First-principles data

Task: estimate the r2SCAN result for the substitutional Mn-Ti pair (both on Cu sites) in Cu (No. 225) (108-site supercell, 2.67 Å apart, on lattice sites 2.53 Å apart, sharing 4 host neighbours, antiparallel moments).
Answer: change in total relaxation volume on association of the two defects -0.1 Å^3, largest shift in position of any host atom 0.07 Å, partial charge on manganese from Bader analysis 0.58 e, minimum Mn-Cu distance 2.51 Å, distance of the manganese atom from its nominal lattice position 0.08 Å and partial charge on titanium from Bader analysis 1.34 e

Task: estimate the r2SCAN result for a pair of carbon and oxygen interstitials in Ru (No. 194) (96-site supercell, 4.14 Å apart, sharing no host neighbours, C beside 6 Ru, O beside 4 Ru).
Answer: change in total relaxation volume on association of the two defects 0.0 Å^3, largest shift in position of any host atom 0.39 Å, partial charge on carbon from Bader analysis -0.84 e, minimum C-Ru distance 1.99 Å, partial charge on oxygen from Bader analysis -0.96 e and minimum O-Ru distance 1.88 Å

Q: What does r2SCAN give for the Mn-Mn pair (Mn on Rh's site) in Rh (Fm-3m) (108-site supercell, 2.71 Å apart, on lattice sites 2.69 Å apart, sharing 4 host neighbours, antiparallel moments)?
A: The change in total relaxation volume on association of the two defects is 0.0 Å^3, the largest shift in position of any host atom is 0.01 Å, the partial charge on manganese from Bader analysis is 0.85 e, the minimum Mn-Rh distance is 2.68 Å and the distance of the manganese atom from its nominal lattice position is 0.01 Å.